Simulation summary

When substitutional Y in diamond-cubic Ge (No. 227) (q = -1, Y displaced from the lattice site after relaxation) is calculated with DFT-HSE06 (remark: from a small supercell, whose images affect the defect strongly), the interatomic distance from Y to each of its 3 nearest Ge among the neighbours of Y and of its original site is 2.82 Å and the Y–Ge distance (4th nearest Ge among the neighbors of Y and of its original site) is 2.98 Å.